compound  space group  case  method  remark  result
PbSiGe2  P3m1  -  r²SCAN  doubtful: it includes the strain energy of another functional's geometry  formation energy 0.25 eV per atom
MoAlB MAB phase  -  point defect Ga_Al, 1/10 substitution  GGA-PBEsol  -  electronic DOS in a window of about ±0.4 eV centered on the Fermi energy 0.225 states/eV per atom